Simulation summary

The O-S pair (Oᵢ–S_O) in α-quartz silica (P3₂21) (charge -1, spin 1/2, about C1 symmetry) was studied in PBEsol on HSE06 geometries (remark: this charge is never the stable one), where its spin population summed over all O atoms equals 0.31 electrons, its spin population summed over all S atoms equals 0.69 electrons and its spin population summed over all Si atoms equals 0.00 electrons.
The Zn-Zn pair (Zn_Sn–Zn_Sn) in rutile tin dioxide (P4₂/mnm) (charge -3, spin 1/2, about Cs symmetry) was studied in PBEsol on HSE06 geometries (remark: a mean over unlike nuclei or directions; another electronic state than HSE06's), where its spin population summed over all O atoms equals 0.93 electrons, its spin population summed over all Sn atoms equals -0.01 electrons and its spin population summed over all Zn atoms equals 0.08 electrons.
Within DD-PBE0 on HSE06 geometries, Os replacing Ti in antiferrodistortive strontium titanate (charge 0, spin 1, about C1 symmetry) (remark: some of the distortion may be the host's own) is found to have a spin population summed over all O atoms of 0.61 electrons, a spin population summed over all Os atoms of 1.33 electrons, a spin population summed over all Sr atoms of 0.01 electrons and a spin population summed over all Ti atoms of 0.05 electrons.
An yttrium–oxygen divacancy (V_Y–V_O) in cubic yttrium oxide (Ia3̄) (charge 0, spin 1/2, on the Y site with 6 O at a mean 2.28 Å, about C1 symmetry) was studied in DFT-HSE06 (remark: this charge is never the stable one), where its spin population summed over all O atoms equals 1.02 electrons and its spin population summed over all Y atoms equals -0.03 electrons.
Pt on Zr's site in monoclinic ZrO2 (P21/c) (charge -3, spin 1/2, about C1 symmetry) was studied in DD-PBE0 on HSE06 geometries (remark: this charge is never the stable one), where its spin population summed over all O atoms equals 0.30 electrons, its spin population summed over all Pt atoms equals 0.63 electrons and its spin population summed over all Zr atoms equals 0.07 electrons.
A vacancy of O next to a vacancy of O in ZrSiO4 (I41/amd) (charge -3, spin 1/2, about C1 symmetry) was studied in PBEsol on HSE06 geometries, where its spin population summed over all O atoms equals 0.21 electrons, its spin population summed over all Si atoms equals 0.09 electrons and its spin population summed over all Zr atoms equals 0.70 electrons.
Within PBEsol on HSE06 geometries, vanadium (V, which isn't a vacancy) on Ti's site in rutile TiO2 (P42/mnm) (charge 0, spin 1/2, about C2v symmetry) (remark: its structure isn't quite that of the measured centre) is found to have a spin population summed over all O atoms of -0.01 electrons, a spin population summed over all Ti atoms of 0.17 electrons and a spin population summed over all V atoms of 0.84 electrons.